hydrogen interstitial (H_i) in a-In-Ga-Zn-O with In:Ga:Zn = 3:2:1, 4-site average, 2 In and 1 Zn neighboring the hydroxyl O, E_F = E_C, ½H2 reference by HSE06 (remark: a learned potential made the glass; not checked against measurements) => defect formation energy, q = +1 -0.77 eV
Ir(Me-amd)(CO) adsorbed on Si-terminated IrSi(011) (axes b < a < c), Me-amd: N,N'-dimethylacetamidinate by optB88-vdW//rev-vdW-DF2 (remark: the same calculation in rev-vdW-DF2 missed its lab check) => formation energy (reference states: Ir(s), CH4(g), NH3(g), H2O(g), H2(g)) 3.76 eV